Simulation summary

* non-crystalline In-Zn oxide of metal composition In:Zn = 2:1, O atom (bonded to 2 In and 1 Zn; 3.98 Å from the defect) at interstitial H (charge -1; as a hydroxyl; nearest metals In at 2.4 Å, In at 2.7 Å, In at 2.7 Å, In at 3.3 Å and In at 3.4 Å): r²SCAN (remark: such values missed their lab check; a learned potential made the glass; it may ionize in a larger cell; metals trap two of the electrons, and in HSE06 such forms are almost never as stable as charge +1) ¹⁷O quadrupolar coupling constant C_Q 4.66 MHz, electric-field-gradient (EFG) asymmetry η 0.40